{"formula": "KH2C10O8S4", "sg": "No. 2", "xc": "DFT-r2SCAN", "mean Bader charge (K) [e]": 0.91, "mean Bader charge (H) [e]": 0.66, "mean Bader charge (C) [e]": 0.59, "mean Bader charge (O) [e]": -1.25, "mean Bader charge (S) [e]": 0.47}
{"formula": "Ba4Zn3Ga", "sg": "Pmm2", "xc": "DFT-r2SCAN", "volume [Å³ per atom]": 34.6}
{"formula": "monoclinic BaSi2O5", "xc": "DFT-r2SCAN", "elastic constant (C46) [GPa]": -0.7}
{"formula": "K3AgCo2Cl8", "sg": "No. 164", "xc": "r2SCAN+U+rVV10", "electrons per atom (filled shells, K 3p)": 6.0, "band centre from the valence band top (filled shells, K 3p) [eV]": -12.67, "electrons per atom (filled shells, Ag 4d)": 9.9, "band centre from the valence band top (filled shells, Ag 4d) [eV]": -1.87, "electrons per atom (filled shells, Co 3d)": 7.2, "band centre from the valence band top (filled shells, Co 3d) [eV]": -3.24}
{"formula": "Fr3OsO4", "sg": "No. 139", "xc": "r2SCAN+SOC", "spin magnetisation [T]": 0.06}
{"formula": "CaReBr6", "sg": "No. 148", "xc": "r2SCAN+rVV10", "quadrupole coupling size (Re) [MHz]": 27.7, "highest NQR line (Re) [MHz]": 8.24, "field gradient Vzz (Br) [×10²¹ V/m²]": 34.1, "field gradient's asymmetry (Br)": 0.22, "quadrupole coupling size (Br) [MHz]": 254, "highest NQR line (Br) [MHz]": 128}
{"formula": "NaPbGaF6", "sg": "No. 149", "xc": "DFT-r2SCAN", "formation energy [eV per atom]": -2.84}
{"formula": "LiMg3(PO4)(P2O7)", "sg": "No. 62", "xc": "DFT-r2SCAN", "mean Bader basin volume (Li) [Å³]": 3.2, "mean Bader basin volume (Mg) [Å³]": 4.7, "mean Bader basin volume (P) [Å³]": 2.7, "mean Bader basin volume (O) [Å³]": 15.7}
{"formula": "LaCu4Al6", "sg": "P-6m2", "xc": "DFT-r2SCAN", "colour CIELAB (L*)": 85, "colour CIELAB (a*)": -1, "colour CIELAB (b*)": 4, "colour CIELAB (C*)": 4}
{"formula": "Mn3N", "sg": "No. 38", "xc": "DFT-r2SCAN", "log moment slope with log volume": 0.69, "hydrostatic bulk modulus [GPa]": 102}
{"formula": "Na4TlRh3O8", "sg": "R-3m", "xc": "r2SCAN shifted to the HSE06 gap", "refractive index at long wavelengths": 2.27, "electronic permittivity": 5.15, "refractive index at 589 nm": 2.38, "birefringence at long wavelengths": 0.333, "birefringence at 589 nm": 0.402, "Abbe number": 14}
{"formula": "CsTl2Bi", "sg": "Pmmn", "xc": "r2SCAN+rVV10", "states at the Fermi level per eV per atom of its element (Tl 6s)": 0.007, "states at the Fermi level per eV per atom of its element (Tl 6p)": 0.098, "states at the Fermi level per eV per atom of its element (Bi 6s)": 0.009, "states at the Fermi level per eV per atom of its element (Bi 6p)": 0.039}